{"compound": "aqueous [Pb(NH3)3(H2O)2]²⁺", "system": "roughly square pyramidal, singlet", "method": "B3LYP-D4/C-PCM with 12 explicit outer waters", "Pb–NH₃ distance (mean) [Å]": 2.516, "average Pb–O distance to the coordinated water molecules [Å]": 2.785, "count of donated hydrogen bonds to outer-sphere water": 5, "total number of HBs accepted from the outer solvating waters": 2}